First-principles data

| compound | space group | system | theory | remark | total (electronic + ionic) dielectric constant |
|---|---|---|---|---|---|
| GaAl2As3 | P3m1 | +0.8% uniaxial strain along [1-100] | GGA-PBEsol | doubtful | 13 |